Simulation summary

According to r2SCAN on HSE06 geometries, Mg replacing In (Mg_In) in cubic indium oxide (charge 0, spin 1/2, on the In site with 6 O at a mean 2.19 Å, about C2 symmetry, nucleus: In with 6 O at 2.12 to 2.23 Å, 2.23 Å from the atom with the most spin, mean of 2 alike) (remark: a lower, rearranged state exists; the isotropic part lacks core polarization) has an indium-115 isotropic HFC constant of -61.3 MHz and an anisotropic ¹¹⁵In hyperfine interaction constant b (A∥ = a + 2b) of -1.69 MHz.

At the DD-PBE0 on HSE06 geometries level, As on Si's site next to C on Si's site in alpha-quartz SiO2 (P3221) (charge 0, spin 1/2, about C1 symmetry) (remark: this charge is never the stable one) shows a total net spin on arsenic atoms of 0.39 electrons, a total net spin on carbon atoms of 0.00 electrons, a total net spin on oxygen atoms of 0.60 electrons and a total net spin on silicon atoms of 0.01 electrons.

At the RPBE-D3//r2SCAN+rVV10 level, CF adsorbate on non-crystalline HfO₂ with an areal density of 6.7 OH groups per nm² (coverage 0.84 per nm², reacted: split into CO (with O from the surface, on Hf) and F (on Hf), 1 C-F bond opened) (remark: not checked against measurements; one small patch, and a learned potential made the glass; other products may be lower) shows a reactive adsorption energy relative to the gas-phase molecule (negative = exothermic) of -2.95 eV.

According to r2SCAN with HSE06 band edges, Fe replacing Al (Fe_Al) in GaAl₇N₈ (#8) (ordered alloy structure, 2a position with 4 bonds to N averaging 1.90 Å in the host, growth conditions minimizing the defect formation energy, μ − μ(element) = -0.09 eV for Fe and -2.23 eV for Al) (remark: not checked against measurements) has an energy of formation for net charge +2 with the electron chemical potential at the VBM of 0.34 eV, an energy of formation for net charge +1 with the electron chemical potential at the VBM of 0.54 eV, an energy of formation for net charge 0 with the electron chemical potential at the VBM of 1.43 eV, an energy of formation for net charge -1 with the electron chemical potential at the VBM of 5.05 eV, an energy of formation for net charge -2 with the electron chemical potential at the VBM of 10.58 eV and a midgap formation energy of 1.43 eV.

According to DFT-r2SCAN, an O atom (bonded to 2 In, 1 Ga and 1 Zn; 2.80 Å from the defect) at interstitial H (charge -1; as H on metal; nearest metals Zn at 1.6 Å, In at 1.9 Å, Zn at 2.9 Å, In at 3.1 Å and Ga at 3.2 Å) in amorphous InGaZnO4 (cooled at 270 K/ps) (remark: not checked against measurements; a learned potential made the glass; usually not the lowest form at this charge; without the cell's charged background, about 0.2 eV higher per unit of positive charge; with the core hole its sign may differ) has an O 1s binding energy shift in the initial-state approximation, relative to the O mean in the pristine film of 0.20 eV and a change in the atom's initial-state O 1s binding energy on introducing the defect of -0.02 eV.

At the ωB97X-D3(BJ) level, an intermediate of the gas-phase ligand exchange Cu(iPr-amd) + Al(CH3)2Cl → CuCl + Al(iPr-amd)(CH3)2 (singlet, with both the old and the new bonds; iPr-amd: N,N'-diisopropylacetamidinate) shows a Cu–N separation for the bond that undergoes scission in the reaction of 1.91 Å, a Mayer bond order (MBO) of the Cu–N bond cleaved during the reaction of 0.61, an Al–Cl separation for the bond that undergoes scission in the reaction of 2.38 Å, a Mayer bond order (MBO) of the Al–Cl bond cleaved during the reaction of 0.51, a copper–chlorine distance for the bond that the reaction forms of 2.18 Å and a Mayer bond order of the Cu–Cl bond formed in the reaction of 0.71.

At the DFT-PBEsol level, the (1 1 1̄)-oriented surface of tungsten disilicide (C11b structure, unreconstructed, vicinal to (110), lowest-energy edge termination in PBEsol at midway chemical potentials, whose least coordinated atom is Si with 5 neighbours, with 1 more Si atom per period than the crystal and its terraces would have) (remark: not checked against measurements) shows a workfunction of 4.4 eV.

At the DFT-r2SCAN level, Cd replacing Si (Cd_Si) in 3C-silicon carbide (#216) (+1 charge state with 3 unpaired e⁻) shows a nearest-neighbor Cd–C distance (4 C atoms) of 2.18 Å and a Cd–C stretching force constant for the 4 nearest C neighbors of 6.3 eV/Å².

At the PBEsol ΔSCF on r2SCAN+rVV10 geometries level, a C atom (in C9H24HfN3; bonded to 3 H and N; C-N 1.45 Å) of the adsorbed product of the step N-H* + Hf(NEtMe)4 → N-Hf(NEtMe)3* + HNEtMe on β-Si3N4(0001) with 6.0 NH2 and 6.0 NH per nm² (coverage 0.67 per nm²) (remark: its lab check passed, but had no case like this; the product may have lower forms) shows an EB(C 1s) (adsorbate-free surface E_vac = 0, calibrated to one experimental line) of 289.47 eV.

At the r2SCAN + SOC level, TiRe (#221) (geometry optimized at the r²SCAN level) shows a ⟨vF⟩ of 7.40 ×10⁵ m/s.

At the PBEsol on r2SCAN geometries level, an extra La atom in organosilicate glass (SiCOH) with CH2 as a quarter of its bridges (mean over cells' lowest sites) (remark: not checked against measurements; the glass is a bond-switching model) shows a (3+/2+) CTL above the VBM of 1.45 eV, a (2+/+) CTL above the VBM of 1.49 eV and a (+/0) CTL above the VBM of 4.02 eV.

According to HSE06 on r2SCAN geometries, an O atom (bonded to 4 Zn; 3.08 Å from the defect) at an O vacancy holding one H (charge +1; as H on metal; the missing O was bonded to 4 Zn; nearest metals Zn at 1.8 Å, Zn at 2.0 Å, Zn at 2.5 Å, Zn at 3.0 Å and Ga at 3.0 Å) in amorphous GaZnO_x (Ga/Zn = 1/2) (remark: such values missed their lab check; a learned potential made the glass) has an oxygen-17 quadrupolar coupling C_Q of -2.30 MHz.